{"compound": "ordered Sr0.5Ca0.5Mn2O4", "space_group": "Immm", "method": "r2SCAN meta-GGA", "maximum atom-resolved spin moment [μ_B]": 3.570}